DFT results

With LAK on r²SCAN geometries, we obtain for an In atom (bonded to 6 O; 3.61 Å from the defect) at an O vacancy (charge +2; the missing O was bonded to 3 In and 1 Ga; nearest metals In at 2.1 Å, Ga at 2.3 Å, In at 2.5 Å, In at 3.0 Å and Ga at 3.3 Å) in InGaZnO$_{4}$ with an amorphous structure (remark: such values missed their lab check, which had only other elements; a learned potential made the glass; includes a lasting rearrangement of the glass) a C_Q(¹¹⁵In) of 196 MHz.